Computed values

When a gain peak (mostly the O-H stretch of hydrogen-bonded OH bonded to two Hf) in the infrared difference spectrum (after less before, reacting groups only, field normal to the surface, 20 cm-1 line width) of the step O-H* + SiMe2(NMe2)2 → O-SiMe2(NMe2)* + HNMe2 on hydroxylated (-111) face of monoclinic-phase HfO2 with singly coordinated OH at 2.3 nm⁻² and bridging OH at 2.3 nm⁻² (cell area 1.3 nm²) is calculated with r2SCAN+rVV10 (remark: not checked against measurements; the product may have lower forms), the IR intensity gained per cell (single-line equivalent at equal height) is 25 km/mol. We ran RPBE//rev-vdW-DF2 on H2O* dissociation to OH* + H* on Si-terminated PtSi(011) (cell axes ordered b < a < c) (remark: not checked against measurements) and found that its reaction energy with each species adsorbed separately is -1.65 eV. When c-[C(C(C)(CH3))CHCHC(C)CHCH] adsorbed on Ru(10-11) is calculated with rev-vdW-DF2 (remark: this method missed its lab check), the formation energy with CH4(g) and H2(g) as reference states is 7.76 eV. When the Σ3 (110) twist grain boundary in fluorite NiSi2 is calculated with DFT (r2SCAN), the r_max of interstitial sites (site centre to nearest nucleus) is 2.34 Å. We ran rev-vdW-DF2 on splitting of chemisorbed AlH2F into adsorbed AlH2 and a fluorine adatom on Al-terminated RuAl(100) and found that its aluminum-fluorine distance in the activated complex (bond being broken) is 3.31 Å, its modulus of the imaginary harmonic frequency of the transition structure on a rigid slab is 97 cm^-1, its net Bader charge of the adsorbate at the transition state is -1.81 e and its ZPE difference between transition state and initial state is -0.03 eV. We ran DFT (r2SCAN) on the noncentrosymmetric orthorhombic Pca2₁ polymorph of ZrO2 ((111)-oriented layer strained biaxially by +3%, whole-crystal polarization flip by way of the tetragonal polymorph) (remark: the same calculation in r2SCAN+rVV10 missed its lab check; the tetragonal structure is no minimum here, so the path may pass by others; real films switch at far lower fields) and found that its intrinsic switching field from the maximum slope of the energy path, forward is 3.7 MV/cm and its homogeneous-switching coercive field from the path's steepest slope, backward is 3.2 MV/cm. When Sb on As's site at the antiphase boundary on (110) in InAs (F-43m) (after sliding sideways from the ideal structure, charge 0) is calculated with PBEsol on r2SCAN geometries (remark: not checked against measurements; the reference site may not be converged), the segregation energy at the site closest to the fault plane (negative = bound) is -0.159 eV. When polar orthorhombic (Pca21) ZrO2 with 12.5% Ge on the cation sites, the dopants filling adjacent cation planes in turn, normal to the a axis (mechanically free Zr28Ge4O64 cell, single-domain switching by way of Pbcm, oxygen traversing the cation layers) is calculated with DFT (PBEsol) (remark: the same calculation in r2SCAN+rVV10 missed its lab check; real films switch at far lower fields), the intrinsic switching field from the maximum slope of the energy path, forward is 14.2 MV/cm and the homogeneous-switching coercive field from the path's steepest slope, backward is 14.5 MV/cm.